First-principles data

| formula | system | theory | remark | result |
|---|---|---|---|---|
| CHC adsorbed on Rh(100) | - | optB88-vdW//rev-vdW-DF2 | the same calculation in rev-vdW-DF2 missed its lab check | formation energy (against CH4(g) and H2(g)) 1.88 eV |
| CHOH adsorbed on the (10-15) surface of Ru precovered with 1.2 chd per nm² | 1.69 nm² cell, chd: 1,3-cyclohexadiene | r2SCAN+rVV10//rev-vdW-DF2 | the same calculation in rev-vdW-DF2 missed its lab check on clean surfaces | formation energy (against CH4(g), H2O(g) and H2(g)) 0.88 eV |